Computed values

| compound | case | theory | remark | result |
|---|---|---|---|---|
| aqueous [TiOCl3(H2O)2]⁻ | distorted octahedral, singlet | B3LYP-D4/C-PCM with no outer waters | - | harmonic frequency of the highest-energy normal mode 3840 1/cm |
| amorphous multicomponent oxide with In, Ga and Zn cations in a mole ratio of 5:1:6 | O atom (bonded to 2 In and 2 Zn; 2.77 Å from the defect) at interstitial H (charge +1; as a hydroxyl; nearest metals Zn at 2.6 Å, Zn at 2.6 Å, In at 2.6 Å, Zn at 2.8 Å and Zn at 2.8 Å) | LAK on r²SCAN geometries | such values missed their lab check; a learned potential made the glass; includes a lasting rearrangement of the glass | NQCC C_Q for ¹⁷O -1.91 MHz |